When HfTi3O8 (hafnium titanium oxide) (P2/m) is calculated with SCAN (remark: doubtful: it includes the strain energy of another functional's geometry), the heat of formation is -3.51 eV atom⁻¹.
When MnHfSi (manganese hafnium silicide) (Cmcm) is calculated with MACE-MPA-0 (machine-learned potential), the heat of formation is -0.67 eV atom⁻¹.
We ran DFT-PBEsol on Ru7Co intermetallic (Pmmm) (remark: doubtful: it includes the strain energy of another functional's geometry) and found that its heat of formation is 0.15 eV atom⁻¹.
We ran AM05 on Hf4ZrN5 (R-3m) and found that its heat of formation is -2.05 eV atom⁻¹.
We ran DFT (LDA) on a 2D sheet of PbI2 (lead iodide) and found that its heat of formation is -0.91 eV atom⁻¹.
When orthorhombic NiGe (Pnma) is calculated with TPSS (remark: doubtful: it includes the strain energy of another functional's geometry), the heat of formation is -0.34 eV atom⁻¹.
When purpurite (MnPO4) is calculated with PBE+U, the heat of formation is -2.45 eV atom⁻¹.
We ran SevenNet-0 (machine-learned potential) on TaNbMo4 (F-43m) and found that its heat of formation is -0.11 eV atom⁻¹.
We ran PET-OMAD-S (machine-learned potential) on wurtzite InN (P63mc) and found that its heat of formation is -0.02 eV atom⁻¹. Experiment gives it a formation enthalpy of -4.2 kcal/mol (298 K).
When MgZn5P4 (magnesium zinc phosphide) (P-42m) is calculated with PET-OMat-S (machine-learned potential), the heat of formation is -0.10 eV atom⁻¹.
When ZrNbCSi (R3m) is calculated with vdW-DF2 (remark: doubtful: it includes the strain energy of another functional's geometry), the heat of formation is -0.40 eV atom⁻¹.
We ran PBE+U on LaMn2PbO6 (R32) and found that its heat of formation is -2.34 eV atom⁻¹.
We ran r²SCAN+D4+SOC on Cs2RbCl3 (cesium rubidium chloride) (I4/mmm) (remark: doubtful: it includes the strain energy of another functional's geometry) and found that its heat of formation is -2.26 eV atom⁻¹.
We ran DFT-PBE on MgCdZn2S4 (magnesium cadmium zinc sulfide) (Amm2) (remark: doubtful: it includes the strain energy of another functional's geometry) and found that its heat of formation is -0.84 eV atom⁻¹.
When LuAg2In intermetallic (Fm-3m) is calculated with DFT-PBE, the heat of formation is -0.37 eV atom⁻¹.
When ZrVC2 (R-3m) is calculated with DFT-PBE, the heat of formation is -0.61 eV atom⁻¹.
We ran DFT-PBEsol on Pb2CGe (P3m1) and found that its heat of formation is 1.07 eV atom⁻¹.
When Pb2FeNbO6 (lead iron niobium oxide) (P4/mmm) is calculated with DFT (r2SCAN) (remark: doubtful: it includes the strain energy of another functional's geometry), the heat of formation is -1.92 eV atom⁻¹.
We ran DFT-PBEsol on GaNbO4 (gallium niobium oxide) (Cmmm) and found that its heat of formation is -2.36 eV atom⁻¹.
We ran MACE-MPA-0 (machine-learned potential) on Nb2CAs MAX phase (P63/mmc) and found that its heat of formation is -0.65 eV atom⁻¹.
We ran DFT-PBE on NiCoSi2 (nickel cobalt silicide) (P21) and found that its heat of formation is -0.52 eV atom⁻¹.
When La2ZnSnO6 (P4/mmm) is calculated with DFT-PBE (remark: doubtful: it includes the strain energy of another functional's geometry), the heat of formation is -2.19 eV atom⁻¹.
When Cu2NiF4 (copper nickel fluoride) (Imma) is calculated with PBE+U, the heat of formation is -1.57 eV atom⁻¹.
We ran PBE+U on CoNiO3 (cobalt nickel oxide) (R-3) and found that its heat of formation is -1.17 eV atom⁻¹.